DFT results

formula & case & theory & remark & O K-edge σ$_{abs}$ at peak 1 of 5 [Mb] & O K-edge XAS peak cross-section (peak 2 of 5) [Mb] & σ$_{peak}$ (O K-edge XAS, peak 3 of 5) [Mb] & maximum cross-section of the 4th of 5 peaks in the O K-edge absorption spectrum [Mb] & maximum cross-section of the 5th of 5 peaks in the O K-edge absorption spectrum [Mb] \\
\hline
amorphous form of InGaZnO$_4$ & O atom (of a hydroxyl; neighbours Zn at 1.99 Å (which has 4 O), Zn at 2.04 Å (6 O), In at 2.15 Å (6 O); H at 1.007 Å; 1.01 Å from the defect) at interstitial H (charge +1; as a hydroxyl; nearest metals Zn at 2.3 Å, Zn at 2.3 Å, Zn at 2.6 Å, Zn at 2.6 Å and In at 2.8 Å), broadened by 1 eV, energy scale aligned to the experimental peak of ZnO & LAK with a full core hole on r2SCAN geometries & not checked against measurements; a learned potential made the glass & 0.84 & 0.83 & 1.02 & 1.01 & 0.49 \\